Computed values

## Sr2Ag2IrO6 [C2/m]
r2SCAN results
V_zz at the Ag nucleus: -22.0 ×10²¹ V/m²
asymmetry parameter of the electric field gradient at Ag: 0.15
V_zz at the Sr nucleus: 7.13 ×10²¹ V/m²
asymmetry parameter of the electric field gradient at Sr: 0.10
magnitude of the Sr quadrupole coupling constant: 52.6 MHz
highest ν_NQR(Sr): 8.75 MHz

## SrLa2Co3O9 [P-1]
r²SCAN+U results
computed band-gap energy: 0.55 eV

## C14H11N3O2S [P-1]
r²SCAN+rVV10 results
distance between the nearest carbon and hydrogen atoms: 1.08 Å
distance between nearest nitrogen atoms: 1.27 Å
distance between the nearest carbon and oxygen atoms: 1.33 Å
distance between the nearest carbon and nitrogen atoms: 1.38 Å
distance between the nearest carbon and sulfur atoms: 1.64 Å

## Y2PdZn2 [C2/m]
r2SCAN results
ε″ (interband, 0.5 eV): 94
ε″ (interband, 0.75 eV): 64
ε″ (interband, 1 eV): 44
ε″ (interband, 1.25 eV): 35
ε″ (interband, 1.5 eV): 23
ε″ (interband, 2 eV): 12

## AuCd3 [P63cm]
r2SCAN results
ε″ (interband, 0.5 eV): 56
ε″ (interband, 0.75 eV): 32
ε″ (interband, 1 eV): 17
ε″ (interband, 1.25 eV): 21
ε″ (interband, 1.5 eV): 42
ε″ (interband, 2 eV): 36

## K3PrHo2Te6 [C2/m]
r²SCAN+rVV10 results
E_f: -1.65 eV/atom

## SrCuTaS4 [P21/m]
r²SCAN+rVV10 results
average Bader charge of Sr: 1.58 e
average Bader charge of Cu: 0.50 e
average Bader charge of Ta: 2.02 e
average Bader charge of S: -1.02 e

## La2IrTe [R-3m], 193Ir Mössbauer spectrum
r²SCAN+rVV10 results
Ir Mössbauer shift δ (w.r.t. Ir metal): 3.67 mm/s

## AgAuSe4 [P2/c]
r2SCAN results
average Bader volume per Ag atom: 20.9 Å³
average Bader volume per Au atom: 22.4 Å³
average Bader volume per Se atom: 25.1 Å³

## Sc2PdGe2 [P4/mbm]
r2SCAN results
distance between the nearest palladium and germanium atoms: 2.55 Å
distance between the nearest scandium and germanium atoms: 2.74 Å

## Co7P4 [P-6m2]
r2SCAN results
magnetic moment: 0.00 μB/atom

## PdGeSeS2 [C2/m]
r²SCAN+rVV10 results
pressure derivative of the band gap: -105 meV/GPa
computed band-gap deformation potential dE_g/d ln V: 2.43 eV
computed volume deformation potential of the minimum direct band gap: 2.17 eV
hydrostatic bulk modulus: 23.1 GPa

## Hf3VFe8 [R3m]
r2SCAN results
magnetic moment at the V site: -2.25 μB

## BaCr4S7 [P21/c]
r2SCAN results
elastic stiffness constant C44: 59.3 GPa
elastic stiffness constant C55: 26.4 GPa
elastic stiffness constant C66: 18.8 GPa
elastic stiffness constant C15: -1.0 GPa
elastic stiffness constant C25: -0.6 GPa
elastic stiffness constant C35: -0.6 GPa

## Cu2SiSeS2 [Imm2]
r2SCAN results
copper 3d occupation number per atom: 9.8
centroid of the occupied Cu 3d PDOS (E_VBM = 0): -2.20 eV
silicon 3p occupation number per atom: 2.2
selenium 4p occupation number per atom: 4.5
centroid of the occupied Se 4p PDOS (E_VBM = 0): -4.68 eV
sulfur 3p occupation number per atom: 4.8

## La2Ag3Sn6 [Cmcm]
r2SCAN results
bulk resistivity times mean free path along the axis where the product is largest: 41.0 ×10⁻¹⁶ Ω m²